Calculated properties

Within DFT (r2SCAN), NaCrP2S6 (P2_1/c) is found to have an average Bader volume of Na of 10.5 Å^3, an average Bader volume of Cr of 9.9 Å^3, an average Bader volume of P of 10.9 Å^3 and an average Bader volume of S of 30.6 Å^3. Within r2SCAN+rVV10, BiMgInBr6 (P-31c) is found to have an average Bader volume of Bi of 22.1 Å^3, an average Bader volume of Mg of 6.0 Å^3, an average Bader volume of In of 31.2 Å^3 and an average Bader volume of Br of 40.1 Å^3. MgMnI4 (R-3m) was studied in r2SCAN+U+rVV10, where its average Bader volume of Mg equals 6.5 Å^3, its average Bader volume of Mn equals 13.6 Å^3 and its average Bader volume of I equals 46.1 Å^3. Within DFT (r2SCAN), Sr3ScSn6 (R-3c) is found to have an average Bader volume of Sr of 20.3 Å^3, an average Bader volume of Sc of 14.2 Å^3 and an average Bader volume of Sn of 37.9 Å^3. Within DFT (r2SCAN), Cu2CdSnS4 (Pmn2_1) is found to have an average Bader volume of Cu of 14.2 Å^3, an average Bader volume of Cd of 19.8 Å^3, an average Bader volume of Sn of 18.9 Å^3 and an average Bader volume of S of 25.6 Å^3. Within DFT (r2SCAN), La2Mn2Si2N (C2/m) is found to have an average Bader volume of La of 21.5 Å^3, an average Bader volume of Mn of 13.4 Å^3, an average Bader volume of Si of 23.9 Å^3 and an average Bader volume of N of 13.8 Å^3. Within DFT (r2SCAN), K2(HCO3)F·H2O (P2_1/m) is found to have an average Bader volume of K of 19.8 Å^3, an average Bader volume of H of 1.6 Å^3, an average Bader volume of C of 3.6 Å^3, an average Bader volume of O of 18.5 Å^3 and an average Bader volume of F of 16.6 Å^3. monoclinic SiAs (C2/m) was studied in r2SCAN+rVV10, where its average Bader volume of Si equals 15.2 Å^3 and its average Bader volume of As equals 30.5 Å^3. Within DFT (r2SCAN), CaHfGeO5 (C2/c) is found to have an average Bader volume of Ca of 12.7 Å^3, an average Bader volume of Hf of 9.8 Å^3, an average Bader volume of Ge of 7.8 Å^3 and an average Bader volume of O of 15.2 Å^3. Within DFT (r2SCAN), Ca2PdCu2 (Immm) is found to have an average Bader volume of Ca of 14.7 Å^3, an average Bader volume of Pd of 28.9 Å^3 and an average Bader volume of Cu of 21.0 Å^3. Within DFT (r2SCAN), Y2IrAl (P21/m) is found to have an average Bader volume of Y of 17.3 Å^3, an average Bader volume of Ir of 36.0 Å^3 and an average Bader volume of Al of 23.4 Å^3. Within DFT (r2SCAN), Sc3TiCu2 (P4mm) is found to have an average Bader volume of Sc of 15.7 Å^3, an average Bader volume of Ti of 17.6 Å^3 and an average Bader volume of Cu of 23.7 Å^3. Ni2RuCu (P4/mmm) was studied in DFT (r2SCAN), where its average Bader volume of Ni equals 10.7 Å^3, its average Bader volume of Ru equals 13.5 Å^3 and its average Bader volume of Cu equals 11.2 Å^3. Zr (R-3m) was studied in DFT (r2SCAN), where its average Bader volume of Zr equals 23.5 Å^3. ScRuPdAl (P4mm) was studied in DFT (r2SCAN), where its average Bader volume of Sc equals 9.9 Å^3, its average Bader volume of Ru equals 22.6 Å^3, its average Bader volume of Pd equals 21.9 Å^3 and its average Bader volume of Al equals 6.8 Å^3. Mg3Cu8Zn (R3m) was studied in DFT (r2SCAN), where its average Bader volume of Mg equals 6.1 Å^3, its average Bader volume of Cu equals 16.3 Å^3 and its average Bader volume of Zn equals 16.1 Å^3. Tl3Cr2PuSe6 (C2/m) was studied in r2SCAN+rVV10, where its average Bader volume of Tl equals 28.8 Å^3, its average Bader volume of Cr equals 11.3 Å^3, its average Bader volume of Pu equals 20.8 Å^3 and its average Bader volume of Se equals 28.5 Å^3. Within DFT (r2SCAN), Ti2NiPtCu2Al2 (P-4m2) is found to have an average Bader volume of Ti of 9.6 Å^3, an average Bader volume of Ni of 18.3 Å^3, an average Bader volume of Pt of 25.5 Å^3, an average Bader volume of Cu of 15.2 Å^3 and an average Bader volume of Al of 7.7 Å^3. SrAg3Ga3 (P2_1/m) was studied in DFT (r2SCAN), where its average Bader volume of Sr equals 20.4 Å^3, its average Bader volume of Ag equals 21.1 Å^3 and its average Bader volume of Ga equals 20.8 Å^3. Fe3Ga2 (R-3m) was studied in DFT (r2SCAN), where its average Bader volume of Fe equals 12.1 Å^3 and its average Bader volume of Ga equals 13.5 Å^3. Within r2SCAN+rVV10, Cs2SnSb2S6 (P-3) is found to have an average Bader volume of Cs of 37.4 Å^3, an average Bader volume of Sn of 14.8 Å^3, an average Bader volume of Sb of 24.3 Å^3 and an average Bader volume of S of 31.1 Å^3. CuZnAl (Pnma) was studied in DFT (r2SCAN), where its average Bader volume of Cu equals 17.0 Å^3, its average Bader volume of Zn equals 17.1 Å^3 and its average Bader volume of Al equals 10.8 Å^3. SrMg2N2 (P-3m1) was studied in DFT (r2SCAN), where its average Bader volume of Sr equals 17.2 Å^3, its average Bader volume of Mg equals 5.5 Å^3 and its average Bader volume of N equals 21.8 Å^3. Within r2SCAN+U+rVV10, Sr3Pb3Cu3O8Cl (Pm) is found to have an average Bader volume of Sr of 16.6 Å^3, an average Bader volume of Pb of 22.5 Å^3, an average Bader volume of Cu of 11.4 Å^3, an average Bader volume of O of 13.3 Å^3 and an average Bader volume of Cl of 29.2 Å^3.